Computed values

## As2Se3 [No. 12], Sc on the As site (Sc_{As}), at the 4i position with 6 Se nearest neighbours at 2.68 Å on average
r²SCAN+rVV10 results
remark: this charge state isn't settled
shortest Sc–Se separation, defect charge -2: 2.63 Å
magnitude of the Sc displacement from its lattice site for defect charge -2: 0.14 Å